Computed values

Compound  Space group  Case  Functional  Remark  Ionisation energy [eV]
(1 0 0)-oriented half-Heusler HfIrSb surface  F$\bar{4}$3m  terminated by half a layer of Ir over HfSb, from the bulk band edges  HSE06 hybrid DFT  -  4.58
(0 1 0)-oriented Y$_3$Si$_2$O$_8$Cl surface  Pnma  terminated by O over YO, from the bulk band edges  HSE06 hybrid DFT  -  8.52
(1 1 $\bar{1}$)-oriented GeSi$_2$S$_6$ surface  C2/c  terminated by S over S and SiS, from the bulk band edges  r2SCAN meta-GGA  -  6.29
(1 0 0)-oriented C$_4$H$_5$LiO$_2$ surface  C2/c  terminated by H over HC, from the bulk band edges  HSE06 hybrid DFT  -  6.19
(10$\bar{1}$1)-oriented SrIr$_2$O$_6$ surface  P$\bar{3}$1m  terminated by 2 O over Ir, from the bulk band edges  HSE06 hybrid DFT  -  6.26
(1 1 0)-oriented zircon-type HoPO$_4$ surface  -  terminated by 2 O over HoP, from the bulk band edges  HSE06 hybrid DFT  4f levels left out  9.09
(0 0 1)-oriented ordered Cd$_{0.25}$Zn$_{0.75}$Se surface  Amm2  terminated by half a layer of CdZn over Se, from the bulk band edges  r2SCAN+rVV10  -  5.40
(11$\bar{2}$0)-oriented Ba$_7$Pd(BO$_3$)$_6$ surface  R$\bar{3}$  terminated by half a layer of Ba$_2$O$_2$ over Ba, from the bulk band edges  r2SCAN meta-GGA  -  3.86
Ag2CdGeS4  Pna21  (110) surface, ending in S over Ag3GeS, from the bulk band edges  r2SCAN meta-GGA  -  6.16
(0 1 0)-oriented Cu$_2$CdSnSeS$_3$ surface  Cm  terminated by half a layer of CuS over CuS, from the bulk band edges  HSE06 hybrid DFT  -  6.09
Ba4Zr3TiO12  P4/mmm  (100) surface, ending in Zr3TiO8 over Ba4O4, from the bulk band edges  r2SCAN meta-GGA  -  6.04
(1 1 1)-oriented Ti$_6$Ga$_2$O surface  Fm$\bar{3}$m  terminated by Ti$_3$Ga over Ti$_3$Ga, from the bulk band edges  HSE06 hybrid DFT  -  4.67
(1 1 2)-oriented Ho$_3$PON$_4$ surface  I4/mcm  terminated by half a layer of P$_2$O$_2$ over N, from the bulk band edges  r2SCAN meta-GGA  4f levels left out  4.41
(1 0 0)-oriented CuWO$_4$ surface  P$\bar{1}$  terminated by O over O, CuW, O, O and O, from the bulk band edges  HSE06 hybrid DFT  -  8.45
(0 1 1)-oriented BaMn$_3$(PO$_4$)$_3$ surface  Imma  terminated by half a layer of MnO$_4$ over 2 Mn, from the bulk band edges  r2SCAN meta-GGA  -  5.59
(1 0 0)-oriented ordered Mg$_{0.25}$Zn$_{0.75}$O surface  Pmn2$_1$  terminated by MgZnO$_2$ over Zn$_2$O$_2$, from the bulk band edges  r2SCAN meta-GGA  -  5.77
(0 0 1)-oriented Ca$_4$Nb$_2$O$_9$ surface  P2$_1$/c  terminated by half a layer of Ca over O, from the bulk band edges  r2SCAN meta-GGA  -  4.33
Ba4Nb2O9  P63/m  (10-10) surface, ending in 2 Ba (out of Ba2Nb2) over 2 O, O, O, 2 Nb (out of Ba2Nb2) and 2 O, from the bulk band edges  HSE06 hybrid DFT  -  4.75
Cu4In3AlSe8  P1  (01-5) surface, ending in 2 Se over Cu4In3AlSe6, from the bulk band edges  r2SCAN meta-GGA  -  5.09
Ag3Sn2Ge3P6  I-43m  (211) surface, ending in Ag over 2 Sn, P, 2 P and Ge2P4, from the bulk band edges  HSE06 hybrid DFT  -  5.31
(0 1 0)-oriented AgVTeO$_5$ surface  P2$_1$/c  terminated by Ag (out of AgO) over O (out of AgO), O, V, O, Te, O and O, from the bulk band edges  r2SCAN meta-GGA  -  6.41
Cd2Mn3O8  C2/m  (100) surface, ending in Cd over 4 O, from the bulk band edges  HSE06 hybrid DFT  -  5.84
(10$\bar{1}$1)-oriented Al$_2$S$_3$ surface  R$\bar{3}$c  terminated by S over Al, S and Al, from the bulk band edges  HSE06 hybrid DFT  -  7.59
(0 0 1)-oriented ordered Ga$_{1.5}$Al$_{0.5}$O$_3$ surface  P$\bar{1}$  terminated by 2 O over GaAl, from the bulk band edges  r2SCAN meta-GGA  -  8.33